DFT results

We ran DFT-r2SCAN on Ni2MgLaP2 (P-3m1) and found that its dNN(Ni–P) is 2.31 Å, its dNN(Mg–Ni) is 2.59 Å and its dNN(La–P) is 3.05 Å.

We ran DFT-r2SCAN on B2 RhSc and found that its dNN(Sc–Rh) is 2.78 Å.

When ordered Hf0.5Zr0.5Fe5 (Pmmm) is calculated with DFT-r2SCAN, the dNN(Fe–Fe) is 2.43 Å, the dNN(Hf–Fe) is 2.82 Å and the dNN(Zr–Fe) is 2.83 Å.

When cubic SnCa2 (Fm-3m) is calculated with DFT-r2SCAN, the dNN(Ca–Sn) is 3.27 Å.